Calculated properties

Formula; Case; Functional; Remark; Highest force resisting the escape of Br from the surface [eV/Å]; Vertical rise Δz of Br at maximum force [Å]; Outgoing angle θ_out measured from the normal as the Br gets clear of the surface [deg]; in-plane kinetic energy of Br on leaving the surface [eV]; Lattice kinetic energy as the departing Br atom clears the slab [eV]; Largest displacement of any substrate atom when the bromine atom breaks free of the surface [Å]
Br/Mo(110) at a coverage of 3.6 atoms/nm²; recoil ejection of Br from the surface, kick along the outward normal to the Br atom, which has 3 Br-Mo bonds to the surface and is outermost, 0.84 nm² cell at 0 K, one trajectory after a recoil of 4.458 eV; r2SCAN molecular dynamics; -; 1.90; 0.70; 5; 0.01; 0.09; 0.14
initially bare amorphous HfO2, then modified (added HBr: 7.5 per nm²); recoil ejection of Br from the surface, kick along the outward normal to the Br atom, which has no covalent bonds to the surface and lies 2.23 Å below the highest atom, 1.19 nm² cell at 0 K, one trajectory after a recoil of 5.44 eV; r2SCAN molecular dynamics; a learned potential made the glass; 1.19; 1.29; 4; 0.01; 0.13; 0.77